Calculated properties

Task: estimate the DFT (r2SCAN) result for Ag2TlBiI4Br2 [P1] (remark: without LO-TO splitting).
Answer: highest optical phonon frequency at Γ 153 cm-1

Q: What does DFT (PBEsol) give for Au2Ag3 [Immm] (remark: without LO-TO splitting)?
A: The highest optical phonon frequency at Γ is 161 cm-1.

Task: estimate the SG4 result for Ga2AlP2As [P-3m1] (remark: without LO-TO splitting).
Answer: highest optical phonon frequency at Γ 285 cm-1

Q: What does DFT (PBEsol) give for NaLiV2S4 [P-3m1] (on the lattice of NaLiTa2S4) (remark: without LO-TO splitting)?
A: The highest optical phonon frequency at Γ is 427 cm-1.